Computed values

| Formula | Space group | System | Functional | avg. NN distance rNN [Å] | Mean Cd-site bond distance (CN = 6) [Å] |
|---|---|---|---|---|---|
| KCdI3 | Pm-3m | in the unit cell of KGeI3 | r²SCAN | 3.178 | 2.935 |